First-principles data

Within HSE06+D3(BJ)//r2SCAN+rVV10, a 2-atom Ru cluster on bare rutile TiO2(110) (lowest form found, unreacted with the surface) (remark: the same calculation in r2SCAN+rVV10 missed its lab check; the program warned about an electronic state; depends on the slab's thickness) is found to have a binding energy per atom against isolated adatoms (positive if bound) of 0.65 eV, an energy to detach one atom as an isolated adatom of 1.29 eV and a binding energy per atom against free atoms (positive if bound) of 2.97 eV.
Within r2SCAN-D4//ωB97X-D3(BJ), gaseous TiMeF2⁻ (triplet, anion of: difluoro(methyl)titanium) (remark: the singlet is spin-contaminated, so the true gap may differ much; a ground state's spin is unsure) is found to have an electronic energy of the singlet relative to the triplet of 0.01 eV.